Q: What does r2SCAN-D4/SMD//B3LYP-D4 give for Si–Si bond oxidation in SiH2(SiH3)-SiH3 (Si cluster model) by aqueous HO2⁻ (stepwise oxidation mechanism, 2 additional explicit waters, etchant concentration 1 mol/L) (remark: this method missed its lab check)?
A: The Gibbs energy barrier at 25 °C (largest rise from the reactants or any minimum reached first) is 32.4 kJ/mol and the log10 of the Eyring rate per bond in s⁻¹ (25 °C, 1 mol/L of etchant) is 7.1.

Q: What does rev-vdW-DF2 give for atomic Cl adsorbed on Ni-terminated δ-Ni2Si(100) (axes b < a < c) precovered with 7.6 CH3 per nm² (1.05 nm² cell) (remark: the layer rearranges into a higher form than its reference, and a lower one may exist; the search may have missed a lower arrangement of the layer)?
A: The net Bader charge on the adsorbate is -0.56 e, the work function change on adsorption is 0.50 eV and the highest harmonic wavenumber of the adsorbate is 270 cm-1.

Q: What does PBEsol ΔSCF on r2SCAN+rVV10 geometries give for a Br atom (in Br3Si; bonded to Si) of reacted SiBr4 (split into Br3Si (on Hf and O) and Br (on Hf)) on clean (-111)-oriented monoclinic HfO2 surface (adsorbed at an areal density of 0.76/nm²) (remark: its lab check passed, but had no case like this; other products may be lower)?
A: The core-level Br 3d5/2 binding energy (from the vacuum level of the adsorbate-free surface, calibrated to one measured line) is 75.89 eV.

Task: estimate the r2SCAN+rVV10 result for the reaction O-InMe2* + H2O2 → O-InMe(OMe)* + H2O (oxidant's insertion; following O-H* + InMe3 → O-InMe2* + CH4; the grafted In is bonded to one O and one OH of the surface) on α-cristobalite SiO2(101) surface with 4.9 single silanol groups/nm² (cell area 1.63 nm²).
Answer: zero-point correction to the adsorption energy before reaction 0.09 eV

Q: What does r2SCAN+rVV10 give for Sc single atom + V_S(top) in free-standing 1T-TiS2 monolayer (relaxed adsorption geometry, approach from above, periodic sheet of 47 atoms)?
A: The work function (on the atom's side) is 5.09 eV.

Q: What does ωB97M-V/SMD//B3LYP-D4 give for the sixth transition state in the aqueous cleavage of the Si-H bond of SiH(NH2)2-H (a cluster model of hydrogen-rich nitride or polysilazane) by water (3 further explicit waters, in pure water, associative path; at this point: H transfer)?
A: The intrinsic atomic orbital charge on the central Si is 1.58 e and the intrinsic atomic orbital charge on the leaving H is -0.41 e.

Task: estimate the rev-vdW-DF2//r2SCAN+rVV10 result for the reaction Li(SCH3)* → Li vacancy + Li(SCH3)(g) at a top Li atom (originally bonded to 5 F) on (100) facet of LiF (1.18 nm² supercell) (remark: not checked against measurements).
Answer: desorption energy of the etch product 3.07 eV

Task: estimate the HSE06 on r2SCAN geometries result for a Ga atom (bonded to 5 O; 2.40 Å from the defect) at interstitial H (charge +1; as a hydroxyl; nearest metals Ga at 2.4 Å, In at 2.6 Å, In at 2.7 Å, In at 2.9 Å and In at 3.1 Å) in a-In-Ga-O (cation ratio In:Ga = 3:1) (remark: such values missed their lab check; a learned potential made the glass).
Answer: quadrupole coupling C_Q of ⁷¹Ga 15.3 MHz

Q: What does HSE06 + one-dimensional multiphonon theory give for a vacancy of Ga in zinc-blende GaP (space group F-43m) (net spin 3 μB at charge 0 and 2 μB at charge -1) (remark: the spin is unsure; from an extrapolated curve; other routes probably dominate; such values missed their lab check badly, and real capture can be far faster)?
A: The direct multiphonon capture cross-section at 300 K (hole capture at charge -1) is 1e-14 cm², the direct multiphonon capture cross-section at 150 K (hole capture at charge -1) is 3.3e-15 cm², the direct multiphonon capture cross-section at 450 K (hole capture at charge -1) is 1.9e-14 cm², the direct multiphonon capture coefficient at 300 K (hole capture at charge -1) is 1.5e-07 cm³/s and the activation energy of the capture cross-section near 300 K (hole capture at charge -1) is 0.04 eV.

Task: estimate the HSE06 ΔSCF result for a Si atom (bonded to 1 F at 1.60 Å, 1 O at 1.64 Å and 2 Si at 2.33 Å; bonded to the added F; 0.6 Å into the Si from the Si/SiO2 interface at the channel's upper face) at a Si dangling bond (backed by two Si and one O) with added F (charge 0; 0.1 Å into the amorphous SiO2 from the Si/SiO2 interface at the channel's upper face) in a stack of La-doped HfO2/SiO2 on Si(001) (remark: atoms' shifts narrowly missed their lab check; one small model of the interface; the frozen core made Si's shifts 12% too large in test molecules).
Answer: core-level Si 2p binding-energy shift (relative to the mean line inside the Si without the defect) 1.98 eV

Task: estimate the r2SCAN+rVV10 with HSE06 band edges result for ruthenium substituting for germanium in Ge4SeS3 (space group P-1) (ordered alloy phase, 2i site with 3 S in the first coordination shell, ⟨d⟩ = 2.44 Å, atoms exchanged with pure-element reservoirs) (remark: not checked against measurements).
Answer: formation energy with Fermi level in mid gap 0.57 eV and most stable charge with Fermi level in mid gap 0.00 e

Q: What does r²SCAN give for In on Ge's site next to In on Ge's site in diamond-cubic Ge (space group Fd-3m) (net spin 1 μB at charge -1 and 0 μB at charge -2) (remark: the pair isn't bound at some charges; one charge would lose its carrier to a band; such energies were too low in their lab check)?
A: The vertical photoionization energy (electron release from charge -2) is 0.10 eV and the vertical emission energy if radiative (hole capture at charge -2) is 0.34 eV.

Q: What does r²SCAN give for Y-doped zinc-blende AlN (16.7% of cations replaced) (unstressed, disorder represented by a single Al40Y8N48 quasirandom cell) (remark: not checked against measurements)?
A: The energy relative to the wurtzite phase is 137.5 meV per formula unit.

Task: estimate the TASK on r2SCAN geometries result for InGaZnO4 (R3m) with Zr on 4% of the Zn sites (4.9×10²⁰ cm⁻³) (crystal with Ga and Zn in separate layers, periodic array of neutral dopants, at the undoped r2SCAN lattice, no spin-orbit coupling) (remark: not checked against measurements).
Answer: number of free electrons per dopant 2

Task: estimate the PBEsol on rescaled r2SCAN geometries result for chlorine at an interstitial site in Ti5Si3 (pentatitanium trisilicide) (space group P63/mcm) (most favorable position, Cl 6-fold coordinated by Ti, with respect to Cl in gaseous Cl2) (remark: not checked against measurements).
Answer: solution energy (without zero-point energy) -1.99 eV and solution energy (with zero-point energy from r2SCAN) -1.95 eV

Q: What does RPBE give for H diffusion along the coincidence interface of Cu(111) with Ta-terminated WC-type TaN(0001) (4:3 heterointerface supercell, azimuthal angle 30°, misfit strain of -0.6% and -0.6% accommodated in TaN) (remark: the same calculation in r2SCAN missed its lab check; an idealized interface)?
A: The energy of the substitutional H above the most stable state of H there is 0.52 eV and the energy of the interstitial H above the most stable state of H there is 0.00 eV.

Q: What does LAK on r2SCAN geometries give for an O atom (bonded to 1 In and 2 Ga; 2.36 Å from the defect) at an O vacancy (charge +2; the missing O was bonded to 1 In and 2 Ga; nearest metals Ga at 1.7 Å, In at 2.4 Å, Ga at 2.9 Å, Ga at 3.0 Å and In at 3.4 Å) in amorphous mixed oxide of indium, gallium and zinc in the atomic proportions 3:2:1 (remark: such values missed their lab check; a learned potential made the glass; includes a lasting rearrangement of the glass)?
A: The quadrupole coupling C_Q of ¹⁷O is 4.56 MHz.

Task: estimate the HSE result for mercury substituting for titanium in rutile titanium dioxide (space group P42/mnm) (charge -1, spin 1/2, about Ci symmetry, nucleus: O with 2 Ti at 1.89 to 1.90 Å and 1 Hg at 2.11 Å, 2.11 Å from the atom with the most spin, mean of 2 alike) (remark: this charge is never the stable one).
Answer: principal ¹⁷O hyperfine value (smallest in size) -29.1 MHz, principal ¹⁷O hyperfine value (middle in size) -29.8 MHz, principal ¹⁷O hyperfine value (largest in size) -70.9 MHz and core-polarization part of the isotropic ¹⁷O hyperfine coupling 11.7 MHz

Task: estimate the r²SCAN result for Mo segregant at the Σ3 (111)[1-10] STGB in bcc W (solute swapped for a W atom 2.9 Å from the plane of the boundary, one per 0.70 nm² of boundary area) (remark: this method missed its lab check).
Answer: segregation energy from a substitutional site in bulk W (negative if bound) 0.01 eV

Task: estimate the GGA-PBEsol result for Nb_6 on clean distorted-cubic TaN(100) (remark: a soft, vacancy-free slab, unlike the real crystal; the same calculation in r2SCAN+rVV10 missed its lab check; reactions weren't searched for, so a lower one may exist).
Answer: energy of a form that breaks surface bonds, relative to the lowest intact form -0.54 eV

Q: What does r2SCAN+rVV10//rev-vdW-DF2 give for the reaction Ti(N(CH3)2)2Cl2* + H* → Ti(N(CH3)2)2Cl* + HCl* on Si-terminated C49-TiSi2(021) (axes a < c < b) (remark: the same calculation in rev-vdW-DF2 missed its lab check)?
A: The activation barrier from the separately adsorbed reactants is 1.58 eV.

Task: estimate the r²SCAN result for interstitial Mo in rhombohedral BaTiO3 (space group R3m) (remark: the spin is unsure; a lower state may be missing).
Answer: unpaired electrons (charge +2) 4, unpaired electrons (charge +1) 3, local moment on the Mo atom (charge +2, in its PAW sphere) 2.73 μB and local moment on the Mo atom (charge +1, in its PAW sphere) 2.48 μB

Task: estimate the r2SCAN on r2SCAN+rVV10 geometries result for a surface Al atom (bonded to 4 O, and to O of the adsorbate; 1.6 Å below the adsorbate-free surface's top heavy atom) beside intact adsorbed EtOH on hydroxyl-covered α-Al2O3(0001) bearing 5.1 bridging and 5.1 terminal OH per nm² (adsorbed at an areal density of 0.73/nm²) (remark: a bond of the surface opens).
Answer: Bader charge of Al (ground state) 2.50 e and Bader charge of Al (with the core hole, counting its charge) 2.97 e

Task: estimate the TASK result for interstitial O near the interface of amorphous HfO2 on amorphous Al2O3 (4.9 Å into the amorphous Al2O3 from interface 1, bonded to 2 Al + 1 O at charge 0, bonded to 3 Al at charge -2) (remark: one site in one model; a metastable level in HSE06; the defect moves or rebonds away from this site; not converged with the cell's size; its depth differs with its charge; the same calculation in HSE06 missed its lab check).
Answer: transition level above valence band of amorphous HfO2 (0/-1) 1.59 eV and transition level above valence band of amorphous HfO2 (-1/-2) 1.15 eV

Q: What does binary-encounter-Bethe (BEB) theory on G0W0 levels//ωB97X-D3(BJ) give for gaseous Pd(PF3) (name: (trifluorophosphine)palladium) (remark: not checked against measurements)?
A: The total electron-impact ionization cross section at 10 eV is 0.286 Å², the total electron-impact ionization cross section at 12 eV is 1.17 Å², the total electron-impact ionization cross section at 15 eV is 2.45 Å², the total electron-impact ionization cross section at 20 eV is 4.70 Å², the total electron-impact ionization cross section at 30 eV is 8.36 Å² and the total electron-impact ionization cross section at 50 eV is 11.7 Å².

Task: estimate the r2SCAN + one-dimensional multiphonon theory with HSE06 coupling result for tin substituting for indium paired with a native oxygen interstitial in InGaZnO4 (IGZO) (space group P2/m) (cation-ordered model, 6-fold O-coordinated In site, mean neighbour distance 2.19 Å, spin moment 1 μB at charge 0 and 0 μB at charge -1) (remark: one charge is never the lowest (negative U); a lower electronic state was found; it has rearranged away from the named sites; the pair isn't bound at some charges; the carrier changes its orbital on the way; one vibration describes it poorly; such values missed their lab check badly, and real capture can be far faster).
Answer: direct multiphonon capture cross-section at 300 K (electron capture at charge 0) 1.3e-21 cm²

Task: estimate the LAK ΔSCF on r2SCAN geometries result for an O atom (neighbours Ga at 1.87 Å (which has 4 O), Zn at 2.00 Å (4 O), Zn at 2.05 Å (4 O), Zn at 2.13 Å (4 O)) in a-Ga-Zn-O (cation ratio Ga:Zn = 1:2) (defect-free quenched configuration #7) (remark: not checked against measurements; a learned potential made the glass).
Answer: core-level O 1s binding-energy shift (relative to its element's mean in the defect-free film) -0.13 eV

Q: What does CCSD(T)//ωB97X-D3(BJ) give for the gas-phase reaction e + ReO2Cl3 → ReOCl3 + O⁺ + 2e (remark: not checked against measurements; some of this molecule's thresholds have a large triples correction)?
A: The thermochemical threshold energy at 0 K is 18.17 eV.

Q: What does LAK on r2SCAN geometries give for an O atom (bonded to 3 In and 1 Zn; 3.74 Å from the defect) at interstitial H (charge -1; as H on metal; nearest metals In at 1.9 Å, In at 1.9 Å, In at 3.1 Å, In at 3.3 Å and Zn at 3.4 Å) in a-In-Zn-O (cation ratio In:Zn = 5:1) (remark: such values missed their lab check; a learned potential made the glass; usually not the lowest form at this charge)?
A: The quadrupole coupling C_Q of ¹⁷O is 2.81 MHz.

Q: What does r²SCAN give for an O atom (bonded to 1 In and 3 Zn; 3.84 Å from the defect) at interstitial H (charge -1; as a hydroxyl; nearest metals Zn at 2.4 Å, Zn at 2.4 Å, Zn at 2.4 Å, Zn at 2.4 Å and In at 2.5 Å) in amorphous In-Zn oxide (In:Zn = 1:2) (remark: such values missed their lab check; a learned potential made the glass; it may ionize in a larger cell; metals trap two of the electrons, and in HSE06 such forms are almost never as stable as charge +1)?
A: The quadrupole coupling C_Q of ¹⁷O is -2.29 MHz and the field-gradient asymmetry η is 0.23.

Q: What does HSE give for Al on Ge's site next to Hf on Ge's site in alpha-quartz GeO2 (space group P3121) (charge 0, spin 1/2, about C1 symmetry, nucleus: Hf with 4 O at 1.91 to 2.03 Å, part of the defect, 2.03 Å from the atom with the most spin) (remark: HSE06, which gave the structure, may spread the hole too far; the isotropic part lacks core polarization)?
A: The isotropic ¹⁷⁷Hf hyperfine coupling a is -23.1 MHz and the axial ¹⁷⁷Hf hyperfine coupling b (A∥ = a + 2b) is 4.43 MHz.

Task: estimate the optB88-vdW//rev-vdW-DF2 result for the reaction Zr(MeCp)2(CH3)* → Zr(MeCp)(CH3)* + (MeCp)* on Al-terminated D023-ZrAl3(110) (remark: this method puts whole depositions too far uphill).
Answer: reaction energy (each species adsorbed separately) -0.29 eV